## LaMnTe4 (P4/nmm), double counting: following, kelvin: 600, wavelength: 633
r2SCAN+DMFT at 600 K with no U on the anions, paramagnetic, from the conductivity under 0.5 eV results
plasma energy of the conductivity under 0.5 eV by DMFT: 4.69 eV

## Ca3N7Ti4 (C2/m), double counting: following, bands: r2scan, kelvin: 600, wavelength: 5000
r2SCAN+DMFT at 600 K with no U on the anions, paramagnetic, from the conductivity under 0.5 eV results
plasma energy of the conductivity under 0.5 eV by DMFT: 2.63 eV

## Mn2NSe (I-42d), double counting: fixed, bands: r2scan, kelvin: 600, wavelength: 5000
r2SCAN+DMFT at 600 K with no U on the anions and a fixed double counting, paramagnetic, from the conductivity under 0.5 eV results
plasma energy of the conductivity under 0.5 eV by DMFT: 2.60 eV

## CaNNi (P42/mmc), double counting: following, bands: r2scan, kelvin: 600, wavelength: 5000
r2SCAN+DMFT at 600 K with no U on the anions, paramagnetic, from the conductivity under 0.5 eV results
plasma energy of the conductivity under 0.5 eV by DMFT: 3.81 eV